First-principles data

We ran HSE06 ΔSCF on r2SCAN+rVV10 geometries on an O atom (in C10H14IrO4; bonded to C and Ir; one of 4 alike) of the adsorbed product of the step Si-H* + Ir(acac)3 → Si-Ir(acac)2* + Hacac on Si(100)-(2×1), with one H on each dimer atom (coverage 0.85 per nm²) (remark: its lab check passed, but had no case like this; the product may have lower forms; less sure, as electrons probably drifted into a level that the hole pulls down) and found that its binding energy E$_{b}$ of the oxygen 1s level with respect to the vacuum level of the surface without adsorbates (calibrated to one measured line) is 536.83 eV.
We ran PBEsol + Boltzmann transport with a constant mean free path on BaAl2Si2 in Pnma (r2SCAN structure, axes b < a < c) (remark: not checked against measurements) and found that its transverse orbital magnetoresistance ratio averaged over three axes for field times mean free path of 100 T nm is 3.0 %, its transverse orbital magnetoresistance ratio averaged over three axes for field times mean free path of 1000 T nm is 140 %, its longitudinal orbital MR (three-axis average, field × mean free path = 100 T nm) is 1.1 % and its longitudinal orbital MR (three-axis average, field × mean free path = 1000 T nm) is 20 %.
When a pair of neutral N and Xe atoms in vacuum (lowest electronic state found, relative to the separate atoms) is calculated with scalar-relativistic PBE0 (remark: not checked against measurements), the interaction energy at a separation of 0.2 Å is 7022.5 eV, the interaction energy at a separation of 0.25 Å is 4338.3 eV, the interaction energy at a separation of 0.3 Å is 2860.5 eV, the interaction energy at a separation of 0.35 Å is 1995.4 eV, the interaction energy at a separation of 0.4 Å is 1444.1 eV and the interaction energy at a separation of 0.45 Å is 1061.7 eV.
We ran r2SCAN meta-GGA on Nb1 S1 in P$\bar{6}$m2 (remark: not checked against measurements) and found that its Fermi surface area (both spin channels included) is 37.1 Å⁻², its ⟨v$_{F}$⟩ is 6.23 ×10⁵ m/s and its g(E$_{F}$), electronic density of states per atom at the Fermi level is 0.636 states/(eV atom).
When interstitial F in wurtzite GaN in P63mc (charge -1, no free-carrier scattering, 1e20 defects/cm³, 300 K, relaxation-time approximation) is calculated with PBEsol (partly with r2SCAN force constants) + T-matrix and Boltzmann transport (remark: the same calculation in r2SCAN missed its lab check on dopants that give free carriers; the defect's scattering is probably a little low), the frequency below which phonons contribute 50% of κ$_{L}$ is 2.5 THz and the Λ$_{ph}$ at 50% cumulative κ$_{ph}$ is 560 nm.
We ran HSE06 (partly with r2SCAN force constants) + T-matrix and Boltzmann transport on La on Hf's site in monoclinic HfO2 in P21/c (charge -1, no free-carrier scattering, averaged over directions) (remark: the same calculation in r2SCAN missed its lab check on dopants that give free carriers; the defect's scattering is probably a little low; the host's anharmonic force constants fit less well than usual) and found that its k$_{L}$ (300 K, defect conc. 1e17 cm⁻³) is 13.1 W m-1 K-1, its phononic thermal conductivity at 300 K with 1 × 10¹⁸ defects per cubic centimeter is 13.0 W m-1 K-1, its κ$_{lat}$(300 K) at a defect concentration of 1×10¹⁹ cm⁻³ is 12.8 W m-1 K-1, its lattice thermal conductivity at 300 K for a defect concentration of 1 × 10²⁰ cm⁻³ is 10.9 W m-1 K-1 and its 300 K lattice thermal conductivity at a defect density of 1E21 cm-3 is 6.06 W m-1 K-1.
When Mo1 Si2 in I4/mmm is calculated with PBEsol on rescaled r2SCAN geometries (remark: not checked against measurements), the area-normalised bulk conductance in the ballistic limit ([110] direction, 300 K) is 0.122 ×10¹⁵ S/m².
When the reaction Al(CH3CH(CH3)O)(C2H5)* → Al(C2H5)* + CH3CH(CH3)O* on Al-terminated γ-TiAl(110) is calculated with harmonic transition-state theory on optB88-vdW//rev-vdW-DF2 (remark: the same calculation in rev-vdW-DF2 missed its lab check on barriers), the log10 of the rate constant of the forward reaction in s⁻¹ at 200 °C is 6.9, the log10 of the rate constant of the forward reaction in s⁻¹ at 300 °C is 7.9, the log10 of the rate constant of the forward reaction in s⁻¹ at 400 °C is 8.6 and the log10(k$_{rev}$/s⁻¹) at 300 °C, per site at unit coverages is 9.2.
When the reaction C=C + H2O → C(OH)-CH of one molecule with one C=C bond in hydrogen-containing amorphous carbon (36 at.% H, cell formula C$_{96}$H$_{54}$) (at one 1.34 Å bond picked as typical, with the attacked C bonded to 1 H and 2 C, and the double bond's other C to 3 C at angles of 117° and 126° to the bond) is calculated with PBE0-D3(BJ) on r2SCAN+rVV10 geometries (remark: barely checked against measurements; the glass is a bond-switching model; probably about 0.2 eV too low, to judge by coupled cluster on molecules), the transition-state energy relative to the gas-phase molecule and pristine glass is 2.84 eV and the activation energy E$_{a}$ from the lowest-energy pre-reaction state at the bond is 2.53 eV.
When Hf–O scission in HfO$_{2}$ by NH$_{2}$OH(aq) (attacking atom: O, cluster model: Hf(OH)$_{3}$-OHf(OH)$_{3}$) (3 further explicit waters, etchant at 1 mol/L, an alternative to the lowest path found, a path on which the metal first binds the new group) is calculated with PBE0-D3(BJ)/SMD//B3LYP-D4 (remark: this method missed its lab check; the metal has fewer neighbors than in many solids, so may react far more easily than its film; the metal may hold too few waters; ωB97M-V's barriers on metals are below measured ones; forms with a further bridge, which can be much lower, were left out), the overall free-energy barrier ΔG‡ (25 °C, largest climb from the reactants or any earlier minimum) is 59.9 kJ mol⁻¹.
When the reaction O-H* + Ru(EtCp)2 → O-Ru(EtCp)* + EtCpH (Ru(EtCp)2 = bis(ethylcyclopentadienyl)ruthenium) at a full inhibitor layer of bis(dimethylamino)dimethylsilane (bound by SiMe2(NMe2)2 + H* → SiC4H12N* + C2H7N; 3.1 per nm²), less one molecule per cell, on a-Ta$_{2}$O$_{5}$ with an OH site density of 4.7 sites/nm² (1.27 nm² cell, gas at 10 Pa) is calculated with transition-state theory on rev-vdW-DF2//r2SCAN+rVV10 (remark: not checked against measurements; no saddle was found; one patch of a glass that a learned potential made; the products lie above the transition state; the slab has a lower form; with estimated vibrations), the lg(r$_{net}$ / s⁻¹) per site, competing pathways excluded, T = 150 °C is -21.0, the lg(r$_{net}$ / s⁻¹) per site, competing pathways excluded, T = 250 °C is -16.1 and the lg(r$_{net}$ / s⁻¹) per site, competing pathways excluded, T = 350 °C is -12.8.
When the gas-phase dissociative ionization e⁻ + Rh(MeCp)(C4H6) → Rh(C4H6)⁺ + MeCp + 2 e⁻ (ligand: butadiene) is calculated with B2GP-PLYP-D3(BJ)//ωB97X-D3(BJ) (remark: not checked against measurements), the E$_{th}$ (thermochemical, 0 K) is 10.83 eV.
We ran r2SCAN ΔSCF on r2SCAN+rVV10 geometries on a Cl atom (bonded to 3 Ir of the surface) of reacted SiMe2Cl2 (split into C2H6ClSi (on Ir) and Cl (on Ir)) on clean Ir(111) (coverage 0.98 per nm²) (remark: its lab check passed, but had no case like this; other products may be lower) and found that its binding energy E$_{b}$ of the chlorine 2p3/2 level with respect to the Fermi energy after calibration to one experimental line is 198.78 eV.
When an O atom (bonded to 1 In, 2 Ga and 1 Zn; 2.93 Å from the defect) at interstitial H (charge -1; as H on metal; nearest metals Ga at 1.6 Å, Zn at 2.1 Å, Ga at 2.7 Å, Ga at 3.1 Å and Ga at 3.2 Å) in amorphous oxide with a metal composition of In:Ga:Zn = 1:2:1 is calculated with LAK on r2SCAN geometries (remark: such values missed their lab check; a learned potential made the glass; usually not the lowest form at this charge; includes a lasting rearrangement of the glass), the electric quadrupole coupling constant C_Q of the O-17 nucleus is -2.58 MHz.
We ran HSE06-D3(BJ)//r2SCAN+rVV10 on the etch step (*N)2(*NH)SiF + HF(g) + H2O(g) → (*N)(*NH)SiF2 + *NH + H2O(g) (HF breaking the Si-N back bond (to *N), with H2O as the proton's relay) on a-Si$_{3}$N$_{4}$ with 4.3 NH$_{2}$/nm² and 4.3 NH/nm² (at the Si that starts bonded to F at 1.61, N at 1.70, N at 1.78 and N at 1.82 Å, whose 1.78 Å bond breaks, 1.16 nm² cell) (remark: its edge-sharing tetrahedra may be unusually reactive; one patch of a glass that a learned potential made; one site of one small amorphous model; the surface is metastable, as it has a lower form) and found that its computed post-step slab gap (thin slab, incl. surface states, free of gaseous products) is 4.55 eV, its highest occupied eigenvalue of the reacted slab, referenced to the vacuum level, with no gas-phase products present is -5.39 eV and its slab LUMO energy vs. vacuum after reaction, with any gas-phase product removed is -0.85 eV.
When an In atom (with a share of the trapped electrons; neighbours O at 2.14, 2.28, 2.29, 2.37 and 2.50 Å; nearest metal Zn at 2.75 Å; 2.65 Å from the defect) at interstitial H (charge -1; as a hydroxyl; nearest metals Zn at 2.4 Å, Ga at 2.4 Å, Ga at 2.5 Å, In at 2.7 Å and Zn at 2.7 Å) in a-InGaZnO$_{4}$ (cooling rate 270 K/ps) is calculated with r2SCAN meta-GGA (remark: such values missed their lab check, which had only other elements; a learned potential made the glass; the structure isn't a minimum in HSE06; it may ionize in a larger cell; metals trap two of the electrons, and in HSE06 such forms are almost never as stable as charge +1), the ¹¹⁵In nuclear quadrupole coupling constant (C_Q) is -289 MHz and the electric field gradient asymmetry parameter is 0.58.
When interstitial H (charge +1; 4.1 Å into the amorphous Al2O3 from the interface; nearest its centre are H at 0.0 Å, O at 1.0 Å and O at 1.5 Å) in a stack of amorphous Al$_{2}$O$_{3}$/amorphous In$_{3}$GaZn$_{2}$O$_{8}$ heterostructure is calculated with PBEsol on HSE06 geometries (remark: atoms' shifts narrowly missed their lab check; one small model of the interface; includes a wider rearrangement of the stack), the defect-induced O 1s BE shift in the initial-state approximation (one atom, 1.0 Å from the defect center) is 1.24 eV, the defect-induced O 1s BE shift in the initial-state approximation (one atom, 1.5 Å from the defect center) is 0.47 eV, the defect-induced Al 2p BE shift in the initial-state approximation (one atom, 2.1 Å from the defect center) is 0.40 eV, the defect-induced Al 2p BE shift in the initial-state approximation (one atom, 2.2 Å from the defect center) is 0.40 eV, the defect-induced O 1s BE shift in the initial-state approximation (one atom, 2.3 Å from the defect center) is 0.37 eV and the defect-induced Al 2p BE shift in the initial-state approximation (one atom, 2.4 Å from the defect center) is 0.34 eV.
When solid Ti(C5H4tBu)2Cl2 (molecular crystal, space group P21, 2 formula units per primitive cell) is calculated with r2SCAN-D4//rev-vdW-DF2 (remark: the same calculation in rev-vdW-DF2 missed its lab check on differences between like compounds), the sublimation energy excluding zero-point and thermal contributions is 125.9 kJ mol⁻¹, the subl. enthalpy (298 K, ΔE$_{static}$ − 2RT approximation) is 120.9 kJ mol⁻¹ and the D4 contribution to ΔE$_{sub}$ (static) is 73.9 kJ mol⁻¹.
When F at the Σ7 (21-30)[0001] symmetric tilt grain boundary in hcp Ru (most stable interstitial site, one solute atom per 0.61 nm²) is calculated with r2SCAN meta-GGA (remark: this method missed its lab check), the segregation energy relative to a substitutional site in bulk Ru (negative = favorable segregation) is -2.02 eV.
We ran RPBE at r2SCAN's lattice on a P–C defect pair (P$_{Si}$–C$_{i}$) in 4H-SiC (4H polytype, charge -1, C1 but nearly Cs symmetry) and found that its d(C–C) at the defect is 1.453 Å and its shortest P–C bond length at the defect is 1.639 Å.
We ran r2SCAN+rVV10 on Mg and Si co-doped wurtzite AlN (8.33% and 8.33% of cation sites, respectively) ((0001) film at -1% biaxial strain, one quasi-random Al40Mg4Si4N48 cell) (remark: not checked against measurements) and found that its unit-cell edge length a is 3.078 Å and its unit-cell dimension along the c axis is 5.011 Å.
When a Zn atom (bonded to 4 O; 1.46 Å from the defect) at an O vacancy holding one H (charge -1; as H on metal; the missing O was bonded to 1 In, 2 Ga and 1 Zn; nearest metals Zn at 1.5 Å, Ga at 1.8 Å, Ga at 2.1 Å, Zn at 2.6 Å and In at 3.6 Å) in amorphous oxide with a metal composition of In:Ga:Zn = 2:3:1 is calculated with LAK on r2SCAN geometries (remark: such values missed their lab check; a learned potential made the glass; metals trap two of the electrons, and in HSE06 such forms are almost never as stable as charge +1), the ⁶⁷Zn quadrupolar coupling constant C_Q is 6.9 MHz.
We ran LAK on AuCu3-type LuPd$_{3}$ (r2SCAN structure) and found that its ⟨v$_{F}$⟩ is 7.94 ×10⁵ m/s.
We ran ωB97M-V//ωB97X-D3(BJ) on the gas-phase dissociation Bi(OtBu)⁺ → Bi⁺ + OtBu (remark: not checked against measurements; an atom's spin-orbit lowering may be too small) and found that its dissociation energy at 0 K is 2.22 eV.